Computed values

Task: estimate the ωB97X-D3(BJ) result for an intermediate in the gas-phase exchange of ligands between MoBr₄ and Al(CH₃)₂Cl to give MoBr₃Cl and Al(CH₃)₂Br (2S + 1 = 3, old and new bonds coexisting).
Answer: entropy at 298 K and 1 bar relative to the separated reactants -170.4 J/(mol K), total Hirshfeld charge on the first reactant's atoms 0.06 e and net spin population on the first reactant's atoms 1.94

Task: estimate the ωB97X-D3(BJ) result for the reactant complex of the gas-phase addition Ta((CH3)3CN)(N(CH3)2)3 + CH3OH → Ta((CH3)3CNH)(N(CH3)2)3(CH3O) (singlet).
Answer: entropy at 298 K and 1 bar relative to the separated reactants -144.2 J/(mol K) and total Hirshfeld charge on the first reactant's atoms 0.06 e